{"formula": "N₄Nb₃Zr(112̄0) surface", "sg": "P6̄m2, no. 187", "case": "t_film = 7.5 Å", "xc": "r2SCAN+D3(BJ)-ATM+SOC", "density of states within about 0.2 eV of the Fermi level [states/eV per atom]": 0.582}
{"formula": "Ag₂F₈GaNi(010) surface", "sg": "Cmmm, no. 65", "case": "t_film = 3.7 Å", "xc": "PBEsol", "density of states within about 0.2 eV of the Fermi level [states/eV per atom]": 0.584, "largest spin moment on one atom [μB]": 1.290}
{"formula": "Ca₄InPd(010) surface", "sg": "C2/c, no. 15", "case": "t_film = 13.8 Å", "xc": "r2SCAN", "density of states within about 0.2 eV of the Fermi level [states/eV per atom]": 0.640}
{"formula": "Ti₈Zn", "sg": "I4/mmm, no. 139", "xc": "WC", "density of states within about 0.2 eV of the Fermi level [states/eV per atom]": 1.330}
{"formula": "AgPd₄Sn(100) surface", "sg": "C2/m, no. 12", "case": "t_film = 4.2 Å", "xc": "PBEsol", "remark": "doubtful", "density of states within about 0.2 eV of the Fermi level [states/eV per atom]": 0.740}
{"formula": "Ta", "sg": "Im-3m", "case": "(311) surface, 4.5 Å film", "xc": "PBEsol", "density of states within about 0.2 eV of the Fermi level [states/eV per atom]": 1.324}
{"formula": "CaMnRuSi2", "sg": "I-4m2", "xc": "PBEsol", "density of states within about 0.2 eV of the Fermi level [states/eV per atom]": 0.461, "spin polarisation near the Fermi level [%]": 2.09, "shear modulus (Hill average) [GPa]": 64.74, "Young's modulus (Hill average) [GPa]": 164.6, "elastic constant C11 [GPa]": 187.1, "elastic constant C12 [GPa]": 91.95}
{"formula": "AlB2-type hafnium diboride(101̄1) surface", "sg": "P6/mmm, no. 191", "case": "t_film = 14.9 Å", "xc": "r2SCAN", "density of states within about 0.2 eV of the Fermi level [states/eV per atom]": 0.170}
{"formula": "FeSiY", "sg": "P4/nmm, no. 129", "xc": "BEEF-vdW", "density of states within about 0.2 eV of the Fermi level [states/eV per atom]": 0.931}
{"formula": "V8N", "sg": "P42/mnm", "case": "(100) surface, 4.3 Å film", "xc": "PBEsol", "density of states within about 0.2 eV of the Fermi level [states/eV per atom]": 1.575}
{"formula": "Ag₂AsSbSr(100) surface", "sg": "P4/nmm, no. 129", "case": "t_film = 6.9 Å", "xc": "MS1", "remark": "doubtful", "density of states within about 0.2 eV of the Fermi level [states/eV per atom]": 0.490}
{"formula": "TiCrIrZn", "sg": "F-43m", "case": "(110) surface, 8.5 Å film", "xc": "PBEsol", "density of states within about 0.2 eV of the Fermi level [states/eV per atom]": 0.800, "spin polarisation near the Fermi level [%]": -14.91, "largest spin moment on one atom [μB]": 3.109}
{"formula": "Ba2SrCa", "sg": "R3m", "case": "(11-20) surface, 4.2 Å film", "xc": "r2SCAN", "remark": "doubtful: the cells may differ in a second way, such as a distortion that only some of them made, so their differences needn't come from the stated change", "density of states within about 0.2 eV of the Fermi level [states/eV per atom]": 2.053}
{"formula": "RuB (ruthenium monoboride)", "sg": "P6₃/mmc, no. 194", "case": "(101̄0) slab, t_film = 9.8 Å", "xc": "r2SCAN+SOC", "density of states within about 0.2 eV of the Fermi level [states/eV per atom]": 0.359}
{"formula": "BiCaPd(110) surface", "sg": "F4̄3m, no. 216", "case": "t_film = 4.7 Å", "xc": "PBEsol", "density of states within about 0.2 eV of the Fermi level [states/eV per atom]": 0.763}
{"formula": "Ge₂Mo₃Si₄(101) surface", "sg": "I4/mmm, no. 139", "case": "t_film = 9.6 Å", "xc": "PBEsol", "density of states within about 0.2 eV of the Fermi level [states/eV per atom]": 0.439}
{"formula": "Au₂CoZn₅", "case": "(100)-cut slab, ca. 8 Å thick, in the ordered crystal's own setting", "xc": "SOGGA", "density of states within about 0.2 eV of the Fermi level [states/eV per atom]": 0.371}
{"formula": "CuScY(100) surface", "sg": "P4/nmm, no. 129", "case": "t_film = 11.1 Å", "xc": "HSE06", "density of states within about 0.2 eV of the Fermi level [states/eV per atom]": 0.596}
{"formula": "ScAgSn", "sg": "P-6m2", "case": "(11-20) surface, 4.7 Å film", "xc": "WC", "density of states within about 0.2 eV of the Fermi level [states/eV per atom]": 1.088}
{"formula": "Co₃Fe₂Ni₂", "case": "(100)-cut slab, ca. 8 Å thick, in the ordered crystal's own setting", "xc": "LDA", "density of states within about 0.2 eV of the Fermi level [states/eV per atom]": 1.053, "spin polarisation near the Fermi level [%]": -68.00, "largest spin moment on one atom [μB]": 2.877}
{"formula": "AgFeSc₂(110) surface", "sg": "P4/mmm, no. 123", "case": "t_film = 4.4 Å", "xc": "LDA", "remark": "doubtful", "density of states within about 0.2 eV of the Fermi level [states/eV per atom]": 1.511}
{"formula": "NbS₆Sn₂", "sg": "C2/m, no. 12", "case": "2D sheet, 1 monolayer", "xc": "r2SCAN+D3(BJ)", "density of states within about 0.2 eV of the Fermi level [states/eV per atom]": 0.200}
{"formula": "ordered Zr₀.₅Ti₁.₅N(010) surface", "sg": "Amm2, no. 38", "case": "t_film = 6.9 Å", "xc": "r2SCAN", "density of states within about 0.2 eV of the Fermi level [states/eV per atom]": 0.680}
{"formula": "Ta₃W₅(110) surface", "sg": "P4/mmm, no. 123", "case": "t_film = 4.5 Å", "xc": "HISS", "density of states within about 0.2 eV of the Fermi level [states/eV per atom]": 1.074}